Relaxed structures from a DFT study of the reaction S (adatom) + Si (top layer) → S (top layer) + Si (adatom) (an adatom's exchange into the top layer) on clean Si(001)-2×1, strained by +3.0% in its plane

They can include metastable forms and reference structures, such as a clean host or a free molecule. Learned potentials proposed many of the starting structures, and made any amorphous part.

A slab (H32SSi112), relaxed in r2SCAN+rVV10 with the first 64 atoms held:
145
Lattice="15.836 0 0 0 15.836 0 0 0 22.5" pbc="T T F"
H 1.98 0.826 6
H 5.939 0.826 6
H 9.898 0.826 6
H 13.857 0.826 6
H 1.98 3.134 6
H 5.939 3.134 6
H 9.898 3.134 6
H 13.857 3.134 6
H 1.98 4.785 6
H 5.939 4.785 6
H 9.898 4.785 6
H 13.857 4.785 6
H 1.98 7.093 6
H 5.939 7.093 6
H 9.898 7.093 6
H 13.857 7.093 6
H 1.98 8.743 6
H 5.939 8.743 6
H 9.898 8.743 6
H 13.857 8.743 6
H 1.98 11.052 6
H 5.939 11.052 6
H 9.898 11.052 6
H 13.857 11.052 6
H 1.98 12.703 6
H 5.939 12.703 6
H 9.898 12.703 6
H 13.857 12.703 6
H 1.98 15.011 6
H 5.939 15.011 6
H 9.898 15.011 6
H 13.857 15.011 6
Si 1.98 1.98 6.943
Si 5.939 1.98 6.943
Si 9.898 1.98 6.943
Si 13.857 1.98 6.943
Si 1.98 5.939 6.943
Si 5.939 5.939 6.943
Si 9.898 5.939 6.943
Si 13.857 5.939 6.943
Si 1.98 9.898 6.943
Si 5.939 9.898 6.943
Si 9.898 9.898 6.943
Si 13.857 9.898 6.943
Si 1.98 13.857 6.943
Si 5.939 13.857 6.943
Si 9.898 13.857 6.943
Si 13.857 13.857 6.943
Si 0 1.98 8.273
Si 3.959 1.98 8.273
Si 7.918 1.98 8.273
Si 11.877 1.98 8.273
Si 0 5.939 8.273
Si 3.959 5.939 8.273
Si 7.918 5.939 8.273
Si 11.877 5.939 8.273
Si 0 9.898 8.273
Si 3.959 9.898 8.273
Si 7.918 9.898 8.273
Si 11.877 9.898 8.273
Si 0 13.857 8.273
Si 3.959 13.857 8.273
Si 7.918 13.857 8.273
Si 11.877 13.857 8.273
Si 4.008 0.003 9.589
Si 7.886 0 9.589
Si 3.974 3.959 9.595
Si 7.869 3.958 9.589
Si 11.911 3.959 9.575
Si 15.805 3.97 9.57
Si 4.01 7.913 9.597
Si 7.91 7.91 9.61
Si 11.912 7.915 9.617
Si 15.799 7.913 9.62
Si 3.981 11.878 9.608
Si 7.897 11.886 9.627
Si 11.889 11.882 9.613
Si 15.77 11.882 9.606
Si 11.911 15.833 9.603
Si 15.828 15.826 9.589
Si 9.894 3.937 10.786
Si 1.954 3.958 10.82
Si 2.002 7.915 10.824
Si 1.946 11.877 10.821
Si 2.009 15.833 10.821
Si 9.886 15.826 10.825
Si 9.914 7.904 10.875
Si 9.905 11.922 10.898
Si 5.947 0.003 11.015
Si 5.914 3.947 11.016
Si 13.868 3.979 10.968
Si 5.964 7.908 11.028
Si 5.929 11.888 11.042
Si 13.888 15.811 10.997
Si 13.846 7.91 11.078
Si 13.821 11.896 11.054
Si 9.869 1.975 12.049
Si 1.98 1.978 12.103
Si 1.974 5.936 12.105
Si 9.933 5.881 12.09
Si 1.972 9.897 12.105
Si 1.971 13.856 12.108
Si 9.907 9.907 12.155
Si 9.895 13.907 12.198
Si 13.931 1.992 12.267
Si 5.927 1.983 12.406
Si 5.913 5.91 12.409
Si 13.841 5.887 12.448
Si 5.917 9.887 12.406
Si 13.843 9.917 12.447
Si 5.929 13.882 12.419
Si 13.825 13.884 12.461
Si 11.836 2.002 13.369
Si 8.07 1.871 13.531
Si 8.068 5.832 13.532
Si 3.829 1.876 13.622
Si 0.116 2.078 13.604
Si 0.125 5.824 13.631
Si 3.818 6.028 13.632
Si 3.82 9.798 13.62
Si 8.008 9.907 13.61
Si 0.125 9.999 13.627
Si 0.116 13.763 13.623
Si 3.823 13.97 13.619
Si 11.707 5.836 13.68
Si 11.742 9.947 13.672
Si 11.726 13.989 13.737
Si 7.994 14.08 13.656
Si 0.996 0.005 14.324
Si 2.938 3.947 14.331
Si 0.997 7.912 14.33
Si 2.956 11.886 14.327
Si 8.848 11.997 14.348
Si 8.883 7.863 14.402
Si 10.955 3.78 14.745
S 8.595 3.903 14.666
Si 11.105 7.89 14.695
Si 10.859 0.207 14.755
Si 11.071 11.945 14.765
Si 3.221 0.006 14.985
Si 0.712 3.942 14.984
Si 3.223 7.917 14.977
Si 0.732 11.883 14.971
Si 8.493 0.117 15.07
Si 12.052 1.984 15.767

A slab (H32SSi112), relaxed in r2SCAN+rVV10 with the first 64 atoms held:
145
Lattice="15.836 0 0 0 15.836 0 0 0 22.5" pbc="T T F"
H 1.98 0.826 6
H 5.939 0.826 6
H 9.898 0.826 6
H 13.857 0.826 6
H 1.98 3.134 6
H 5.939 3.134 6
H 9.898 3.134 6
H 13.857 3.134 6
H 1.98 4.785 6
H 5.939 4.785 6
H 9.898 4.785 6
H 13.857 4.785 6
H 1.98 7.093 6
H 5.939 7.093 6
H 9.898 7.093 6
H 13.857 7.093 6
H 1.98 8.743 6
H 5.939 8.743 6
H 9.898 8.743 6
H 13.857 8.743 6
H 1.98 11.052 6
H 5.939 11.052 6
H 9.898 11.052 6
H 13.857 11.052 6
H 1.98 12.703 6
H 5.939 12.703 6
H 9.898 12.703 6
H 13.857 12.703 6
H 1.98 15.011 6
H 5.939 15.011 6
H 9.898 15.011 6
H 13.857 15.011 6
Si 1.98 1.98 6.943
Si 5.939 1.98 6.943
Si 9.898 1.98 6.943
Si 13.857 1.98 6.943
Si 1.98 5.939 6.943
Si 5.939 5.939 6.943
Si 9.898 5.939 6.943
Si 13.857 5.939 6.943
Si 1.98 9.898 6.943
Si 5.939 9.898 6.943
Si 9.898 9.898 6.943
Si 13.857 9.898 6.943
Si 1.98 13.857 6.943
Si 5.939 13.857 6.943
Si 9.898 13.857 6.943
Si 13.857 13.857 6.943
Si 0 1.98 8.273
Si 3.959 1.98 8.273
Si 7.918 1.98 8.273
Si 11.877 1.98 8.273
Si 0 5.939 8.273
Si 3.959 5.939 8.273
Si 7.918 5.939 8.273
Si 11.877 5.939 8.273
Si 0 9.898 8.273
Si 3.959 9.898 8.273
Si 7.918 9.898 8.273
Si 11.877 9.898 8.273
Si 0 13.857 8.273
Si 3.959 13.857 8.273
Si 7.918 13.857 8.273
Si 11.877 13.857 8.273
Si 4.009 0.003 9.588
Si 7.89 0 9.592
Si 3.98 3.961 9.597
Si 7.874 3.961 9.595
Si 11.918 3.959 9.573
Si 15.81 3.969 9.569
Si 4.006 7.914 9.595
Si 7.897 7.911 9.607
Si 11.91 7.915 9.615
Si 15.801 7.912 9.618
Si 3.983 11.876 9.61
Si 7.894 11.884 9.629
Si 11.887 11.882 9.613
Si 15.771 11.882 9.604
Si 11.913 15.834 9.602
Si 15.828 15.826 9.59
Si 9.906 3.942 10.79
Si 1.958 3.958 10.82
Si 2.001 7.915 10.825
Si 1.947 11.877 10.821
Si 2.01 15.833 10.821
Si 9.893 15.83 10.831
Si 9.904 7.91 10.863
Si 9.903 11.918 10.898
Si 5.946 0.003 11.014
Si 5.919 3.956 11.024
Si 13.873 3.974 10.963
Si 5.951 7.911 11.028
Si 13.82 11.898 11.048
Si 13.887 15.812 10.998
Si 13.845 7.905 11.07
Si 5.928 11.879 11.051
Si 1.98 1.978 12.103
Si 9.871 1.981 12.059
Si 1.974 5.935 12.106
Si 9.919 5.891 12.085
Si 1.968 9.897 12.106
Si 9.873 9.907 12.148
Si 1.967 13.855 12.108
Si 9.881 13.906 12.2
Si 13.93 1.992 12.271
Si 5.923 1.985 12.401
Si 5.923 5.923 12.416
Si 13.846 5.882 12.438
Si 5.925 9.878 12.422
Si 13.848 9.912 12.428
Si 5.923 13.879 12.415
Si 13.822 13.883 12.461
Si 11.835 2.003 13.38
Si 8.06 1.877 13.53
Si 8.084 5.948 13.541
Si 3.828 1.877 13.621
Si 0.117 2.079 13.604
Si 0.124 5.819 13.631
Si 3.821 6.03 13.63
Si 3.818 9.796 13.62
Si 8.017 9.815 13.64
Si 11.746 9.947 13.639
Si 0.121 10 13.627
Si 0.113 13.763 13.623
Si 3.82 13.967 13.618
Si 7.989 14.043 13.642
Si 11.716 5.789 13.675
Si 11.72 14.006 13.738
Si 0.994 0.005 14.323
Si 2.938 3.949 14.33
Si 0.987 7.91 14.329
Si 10.826 7.874 14.343
Si 2.951 11.884 14.326
Si 8.713 11.933 14.453
S 8.571 3.941 14.641
Si 10.974 11.943 14.648
Si 10.894 3.771 14.744
Si 10.829 0.217 14.756
Si 8.61 7.846 14.889
Si 3.218 0.005 14.982
Si 0.712 3.941 14.99
Si 3.211 7.916 14.971
Si 0.726 11.883 14.975
Si 8.468 0.1 15.052
Si 12.02 1.998 15.776
